First-principles data

hexagonal perovskite Ba5Nb4O15, Na_Ba defect (site 3 of 3), site fraction 1/5
functional: r²SCAN
net spin magnetization integrated over the cell: 1 Bohr magnetons
largest on-site spin moment: 0.166 Bohr magnetons

Cu2ZnO4 (space group I41/amd, tetragonal), Ga_Zn defect, site fraction 1/4
functional: r²SCAN
remark: not the ground state
net spin magnetization integrated over the cell: 15 Bohr magnetons
largest on-site spin moment: 1.003 Bohr magnetons

chalcopyrite copper indium diselenide (space group I-42d, tetragonal), Ni_Cu defect, 25% Ni doping
functional: BLYP
net spin magnetization integrated over the cell: 1.042 Bohr magnetons
largest on-site spin moment: 0.708 Bohr magnetons

Ba2WO5 (space group Pnma, orthorhombic), Fe_W defect, site fraction 1/4
functional: r2SCAN+rVV10
net spin magnetization integrated over the cell: 4 Bohr magnetons
largest on-site spin moment: 2.294 Bohr magnetons

ZnMnSiO5 (space group P-1, triclinic), Re_Mn defect (site 1 of 2), site fraction 1/4
functional: r2SCAN+rVV10
remark: not the ground state
net spin magnetization integrated over the cell: 12 Bohr magnetons
largest on-site spin moment: 3.284 Bohr magnetons

BeCdZn2S4 (space group R3m), N substituting for S (next to 1 Be and 3 Zn), 1 in 16
functional: r2SCAN+rVV10
remark: doubtful
net spin magnetization integrated over the cell: 0.199 Bohr magnetons
largest on-site spin moment: 0.026 Bohr magnetons

Sc3In2Al3N8 (space group R3m, rhombohedral), Cd_In defect (site 2 of 2), 25% Cd doping
functional: optB86b-vdW
remark: doubtful
net spin magnetization integrated over the cell: 0.433 Bohr magnetons
largest on-site spin moment: 0.256 Bohr magnetons

Ti4O7 (space group P-1), V substituting for Ti (site 4 of 4), 1 in 16
functional: HISS
net spin magnetization integrated over the cell: 9 Bohr magnetons
largest on-site spin moment: 1.693 Bohr magnetons